formula & symmetry & system & theory & remark & result \\
\hline
HfTi2C2 & P3m1 & at 10 GPa & HSE06 & - & computed band-gap energy 0.00 eV \\
LuMg$_2$La & Fm-3m & - & PBEsol & - & near-Fermi-level density of states (DOS, window half-width ≈ 0.2 eV) 1.030 states/eV per atom; average v$_F$ 3.213 10⁵ m/s \\
IrTi7 & Fmmm & - & vdW-DF & - & near-Fermi-level density of states (DOS, window half-width ≈ 0.2 eV) 1.777 states/eV per atom \\
Zr2Pb & I4/mcm & - & r2SCAN & - & mass density 9.056 g/cm^3; mean NN distance 2.927 Å; lattice parameter along the a axis 6.974 Å; cell length c 5.875 Å; ⟨d⟩ from the Pb site to its 10 NNs 3.020 Å \\
Zn5CrNi2O8 & P4/mmm & - & SevenNet-0 (machine-learned potential) & without LO-TO splitting & top zone-centre optical mode 433 cm-1 \\
Zr$_5$Ni$_2$Pt & P-4m2 & - & PBEsol & - & ΔE$_f$ -0.34 eV atom⁻¹ \\
Ag$_2$SiSe$_3$ & Cmc2$_1$ & - & PBEsol+D3(BJ) & doubtful: it includes the strain energy of another functional's geometry & ΔE$_f$ -0.12 eV atom⁻¹ \\
ordered MnAu$_5$Al$_{0.5}$In$_{0.5}$ & I4/mmm & spin-restricted & AM05 & - & computed band-gap energy 0.00 eV \\